We ran HSE06 on r2SCAN+rVV10 geometries on single-layer MoS2 stacked on polar single-layer CuBiP2S6 (2×2 on 1×1 cells, the polar layer strained to fit, the polar layer's dipole away from MoS2, which lies on its side without the Cu) (remark: not checked against measurements) and found that its computed band gap is 2.10 eV.
When (Ca, Ta) co-doped anatase TiO2 (1 Ca_Ti + 2 Ta_Ti in 16 f.u.) (lowest arrangement found, stress-free, space group P1) is calculated with DFT-PBEsol (remark: not checked against measurements), the computed band gap is 2.10 eV.
We ran HSE06 on r2SCAN+rVV10 geometries on Gd,Ta:Hf0.5Zr0.5O2, orthorhombic Pbcn, 6.25% Gd + 6.25% Ta on cation sites (stress-free, one quasi-random Hf14Zr14Gd2Ta2O64 cell) (remark: not checked against measurements; 4f levels left out) and found that its computed band gap (counting any defect levels) is 5.83 eV.
We ran HSE06 on r2SCAN+rVV10 geometries on a cell of 16 MgO formula units in the NaCl structure with 1 Sr substituting for Mg (stress-free, space group Im-3m) (remark: not checked against measurements) and found that its computed band gap is 6.17 eV.